tetragonal PtRhCo8 [P4/m], (001)-plane biaxial strain: +2%; SevenNet-l3i5 (machine-learned potential); elastic strain energy 3.010 meV atom⁻¹; average in-plane normal stress (+ tensile, − compressive) 1.866 GPa
HfPd4Al3 [R-3m], -3% biaxial strain in the (0001) plane; PET-OMAD-S (machine-learned potential); elastic strain energy 15.72 meV atom⁻¹; average in-plane normal stress (+ tensile, − compressive) -5.527 GPa
tetragonal TaW4Cr4 [I4/mmm], (001)-plane biaxial strain: -2%; r²SCAN (remark: doubtful); elastic strain energy 18.92 meV atom⁻¹
B2 cobalt monosilicide, (001)-plane biaxial strain: -1.5%; GGA-PBEsol (remark: doubtful); elastic strain energy -3.874 meV atom⁻¹